First-principles data

We ran DFT (r2SCAN) on MgZr2 [C2/m] and found that its volume is 22.9 Å³ per atom.
When Rb3NaTh2S6 [C2/m, no. 12] is calculated with r²SCAN+rVV10, the hole mass (along b) is 2.5 m_e, the hole mass (along a) is 2.8 m_e and the hole mass (normal to the ab plane) is 8.2 m_e.
We ran DFT (r2SCAN) on Hf4IrSi [P4/mcc, no. 124] and found that its interband ε2 (3 eV) is 11 and its interband ε2 (5 eV) is 9.4.
When BaLaCrO4 [I4mm, no. 107] is calculated with r²SCAN+U, the net moment is 0.00 μB per atom.